Computed values

Q: What does r2SCAN give for tetragonal ZrGeO4 (zirconium germanate) (P-421m, tetragonal)?
A: The magnetic moment is 0.00 μB/atom.

Q: What does r2SCAN give for 2H-LiTaS2 (P63/mmc, hexagonal)?
A: The cell volume per atom is 15.7 Å³ per atom.

Q: What does r2SCAN give for the (10-11) surface of rhombohedral Li4Pd3Ga (R-3m, rhombohedral)?
A: The E_surf is 0.95 J/m².

Task: estimate the r2SCAN result for trigonal RbBa7Ru16O48 (P-31m, trigonal).
Answer: E_f -1.60 eV atom⁻¹

Task: estimate the HSE06 result for (NO2)AsF6 (C2/m).
Answer: calculated Eg (direct) 6.01 eV

Q: What does derived from a search for surface states (r2SCAN) give for CaTa2O6 (Pm-3) (remark: may differ on a face or cut of like energy; the crystal distorts in a learned potential)?
A: The semi-local surface gap normalised to the bulk value, Eg,surf/Eg,bulk is 93 %.

Q: What does GW (G0W0@HSE06) give for tetragonal Ba2AgInO4 (P4/mmm, tetragonal) (start: HSE06)?
A: The calculated bandgap is 3.37 eV.

Q: What does HSE06, as a correction to r2SCAN+rVV10 give for the (110) surface of AlN (F-43m)?
A: The ionisation energy calculated with HSE06 is 6.88 eV and the HSE06 electron affinity of the most stable surface is 2.32 eV.
In the lab, AlN (P63mc) shows an ionisation energy of 9.5 eV (air-exposed epitaxial film, unchanged after sputter and anneal, synchrotron ARUPS). In the lab, AlN (phase not stated) shows an electron affinity of 1.9 eV (clean surface, approximate).

Task: estimate the r2SCAN+rVV10 result for the (116) surface of tetragonal AgCuCdSiS4 (I-4, tetragonal).
Answer: E_surf 0.68 J/m²

Task: estimate the r2SCAN result for the (001) surface of tetragonal Er2RhAl4Ge2 (I4/mmm, tetragonal).
Answer: ΔE_OH* (r2SCAN) -1.91 eV, r²SCAN adsorption energy of Cl -2.61 eV and r²SCAN adsorption energy difference ΔE_Cl − ΔE_OH -0.695 eV

Task: estimate the r2SCAN result for tetragonal LaCuSbO (P4/nmm, tetragonal).
Answer: calculated density 6.87 g/cm³, energy above the convex hull of competing phases 17 meV per atom, atomization energy per atom 5.14 eV atom⁻¹ and DOS(EF) 0.34 per eV per atom

Q: What does r2SCAN+U give for triclinic BiZn15V16O48 (P1, triclinic)?
A: The E_f is -2.13 eV atom⁻¹.